| formula | symmetry | system | method | remark | result |
|---|---|---|---|---|---|
| Pt5Cu | C2/m | (110) surface, 10.7 Å film | HSE12s | - | density of states within about 0.2 eV of the Fermi level 0.670 states/eV per atom |
| triclinic Mn2CuAs2O8 | P-1, No. 2 | neutral O vacancy (VO) (site 4 of 4), 26-atom cell | PBE0-1/3 | - | calculated gap between filled and empty levels 4.633 eV; net spin moment of the cell 22 μB; largest spin moment on one atom 4.423 μB |
| rhombohedral intermetallic La2RuNi3 | R-3m, No. 166 | substitutional Y impurity at the La site (YLa), 1 in 8 | r²SCAN-L | doubtful: it includes the strain energy of another functional's geometry | substitution energy -0.15 eV |
| tetragonal Rh2WO6 (rhodium tungsten oxide) | P42/mnm, No. 136 | substitutional Cr impurity at the W site (CrW), 1 in 4 | HSE06 | - | substitution energy 2.77 eV |